B2AsSb (R3m) by HSE06 → calculated band gap 1.3 eV